DFT results

Mg solute at the Σ19 (116)/[1-10] symmetrical tilt grain boundary of bcc Mo, one solute atom per 0.61 nm² by r²SCAN (remark: this method missed its lab check) → minimum segregation energy over all sites, relative to a substitutional site in bulk Mo (negative if bound) -0.99 eV
indium at the coincidence-lattice interface of molybdenum (110) with the nitrogen-terminated (111) face of TiN, one solute atom per 0.98 nm², matched at 14:13 surface cells, rotated by 0.8°, TiN strained by 0.2% and -2.7% by RPBE (remark: not checked against measurements; an idealized interface, with no sites tried inside the TiN) → minimum segregation energy over all sites, relative to a substitutional site in bulk Mo (negative if bound) -0.40 eV